Q: What does DFT (r2SCAN) give for monoclinic Nd3Si2S8Br [C2/c] (remark: without LO-TO splitting)?
A: The highest optical phonon frequency at Γ is 572 cm-1.

Task: estimate the r2SCAN+rVV10 result for tetragonal Cs2IrBr4Cl2 [I4/mmm] (remark: without LO-TO splitting).
Answer: highest optical phonon frequency at Γ 301 cm-1

Q: What does r2SCAN+U give for ScIn2VO6 [R3] (remark: without LO-TO splitting)?
A: The highest optical phonon frequency at Γ is 646 cm-1.

Task: estimate the DFT (r2SCAN) result for monoclinic CaPO3 [P2_1/c] (remark: without LO-TO splitting).
Answer: highest optical phonon frequency at Γ 1124 cm-1

Task: estimate the DFT (r2SCAN) result for tetragonal B2AsP [I-42d] (remark: without LO-TO splitting).
Answer: highest optical phonon frequency at Γ 791 cm-1

Task: estimate the DFT (r2SCAN) result for trigonal SrIrSbO6 [P-31c] (remark: has imaginary modes; without LO-TO splitting).
Answer: highest optical phonon frequency at Γ 688 cm-1

Q: What does DFT (r2SCAN) give for K2TcF6 [P-3m1] (remark: without LO-TO splitting)?
A: The highest optical phonon frequency at Γ is 604 cm-1.

Experimentally, TiO2 (P42/mnm) has a highest zone-centre phonon of 826 cm⁻¹ (rutile, single crystal, B2g mode).
Q: What does DFT (r2SCAN) give for rutile titanium(IV) oxide [P4_2/mnm] (remark: without LO-TO splitting)?
A: The highest optical phonon frequency at Γ is 811 cm-1.

Q: What does DFT (r2SCAN) give for orthorhombic ZnInAlF6 [Imma] (remark: has imaginary modes; without LO-TO splitting)?
A: The highest optical phonon frequency at Γ is 629 cm-1.

Task: estimate the DFT (r2SCAN) result for beta-Li3TaO4 [C2/c] (remark: without LO-TO splitting).
Answer: highest optical phonon frequency at Γ 809 cm-1

Q: What does DFT (r2SCAN) give for monoclinic CuPtTeO6 [C2/c] (remark: without LO-TO splitting)?
A: The highest optical phonon frequency at Γ is 671 cm-1.

Q: What does DFT (r2SCAN) give for orthorhombic NiSiTe [Pca2_1] (remark: without LO-TO splitting)?
A: The highest optical phonon frequency at Γ is 332 cm-1.

Q: What does r2SCAN+rVV10 give for ZnS2O6·6H2O [P-1] (remark: without LO-TO splitting)?
A: The highest optical phonon frequency at Γ is 3649 cm-1.

Q: What does r2SCAN+rVV10 give for monoclinic Sn5Se6 [C2/m] (remark: without LO-TO splitting)?
A: The highest optical phonon frequency at Γ is 162 cm-1.

Task: estimate the DFT (r2SCAN) result for triclinic AlPSeS3 [P1] (remark: without LO-TO splitting).
Answer: highest optical phonon frequency at Γ 539 cm-1

Task: estimate the r2SCAN+rVV10 result for orthorhombic ruthenium tetracarbonyl (RuC4O4) [Ibam] (remark: without LO-TO splitting).
Answer: highest optical phonon frequency at Γ 2177 cm-1

Task: estimate the DFT (r2SCAN) result for NaPO3 [P-1] (remark: without LO-TO splitting).
Answer: highest optical phonon frequency at Γ 1294 cm-1

Q: What does DFT (r2SCAN) give for Ba3Sr2Si2N6 [C2/c] (remark: without LO-TO splitting)?
A: The highest optical phonon frequency at Γ is 812 cm-1.

Task: estimate the DFT (r2SCAN) result for monoclinic lithium indium double tungstate (LiInW2O8) [C2/c] (remark: without LO-TO splitting).
Answer: highest optical phonon frequency at Γ 920 cm-1

Task: estimate the r2SCAN+U result for triclinic MnInF4 [P-1] (remark: has imaginary modes; without LO-TO splitting).
Answer: highest optical phonon frequency at Γ 449 cm-1

Q: What does DFT (r2SCAN) give for monoclinic AuIr(SO4)2 [C2/m] (remark: has imaginary modes; without LO-TO splitting)?
A: The highest optical phonon frequency at Γ is 1244 cm-1.

Q: What does r2SCAN+U give for tetragonal CaCoN [P4_2/mmc] (remark: without LO-TO splitting)?
A: The highest optical phonon frequency at Γ is 804 cm-1.

Task: estimate the r2SCAN+rVV10 result for monoclinic InPS4 [C2/m] (remark: without LO-TO splitting).
Answer: highest optical phonon frequency at Γ 576 cm-1

Task: estimate the DFT (r2SCAN) result for rhombohedral tristrontium diarsenate (Sr3(AsO4)2) [R-3m] (remark: has imaginary modes; without LO-TO splitting).
Answer: highest optical phonon frequency at Γ 876 cm-1

Task: estimate the DFT (r2SCAN) result for Ag2InAsS4 [P1] (remark: without LO-TO splitting).
Answer: highest optical phonon frequency at Γ 341 cm-1

Task: estimate the r2SCAN+rVV10 result for orthorhombic La3NSe3 [Pnma] (remark: without LO-TO splitting).
Answer: highest optical phonon frequency at Γ 487 cm-1

Task: estimate the DFT (r2SCAN) result for monoclinic Tl2Pt(CN)4 [P2_1/c] (remark: without LO-TO splitting).
Answer: highest optical phonon frequency at Γ 2210 cm-1

Task: estimate the r2SCAN+U result for monoclinic CeB4O6(OH)2Cl [Cc] (remark: without LO-TO splitting).
Answer: highest optical phonon frequency at Γ 3645 cm-1

Q: What does DFT (r2SCAN) give for cubic CaCu3Pt4O12 [Im-3] (remark: has imaginary modes; without LO-TO splitting)?
A: The highest optical phonon frequency at Γ is 654 cm-1.

Q: What does r2SCAN+rVV10 give for orthorhombic BaEr2Se4 [Pnma] (remark: without LO-TO splitting)?
A: The highest optical phonon frequency at Γ is 211 cm-1.

Task: estimate the DFT (r2SCAN) result for hexagonal Rb2Si4O9 [P6_3/m] (remark: without LO-TO splitting).
Answer: highest optical phonon frequency at Γ 1206 cm-1

Task: estimate the DFT (r2SCAN) result for trigonal BaInAlF6 [P3m1] (remark: without LO-TO splitting).
Answer: highest optical phonon frequency at Γ 577 cm-1